Simulation summary

Formula, Case, Method, Remark, Mean ΔE_r per molecule [eV]
bare W(110) surface, "full inhibitor layer of (dimethylamino)dimethyl(3,3,3-trifluoropropyl)silane (bound by SiMe2(C2H4CF3)(NMe2) → SiC6H13NF3* + CH3*), 1.48 nm² cell, 1.3 molecules per nm²", RPBE//r²SCAN+rVV10, r2SCAN+rVV10 missed its lab check on layers' densities and losses; this form may be reached only by further steps, -0.17
clean TiN (100) facet, "full inhibitor layer of p-toluidine (bound by toluidine → C7H8N* + ½ H2), 1.78 nm² cell, 5.6 molecules per nm²", r²SCAN+rVV10, this method missed its lab check on layers' densities and losses, -1.15
"clean c-TaN(100), distorted", "full inhibitor layer of butylphosphonic acid (bound by BuPO3H2 → PC4H10O3* + ½ H2), 1.54 nm² cell, 5.2 molecules per nm²", RPBE//r²SCAN+rVV10, r2SCAN+rVV10 missed its lab check on layers' densities and losses; its electronic state is in doubt; r2SCAN+rVV10's magnetism here may be an artefact, -1.86
bare Ru(10-10), "full inhibitor layer of butanethiol (bound by BuSH → C4H9S* + ½ H2), 0.92 nm² cell, 6.5 molecules per nm²", rev-vdW-DF2//r²SCAN+rVV10, r2SCAN+rVV10 missed its lab check on layers' densities and losses; its electronic state is in doubt, -2.05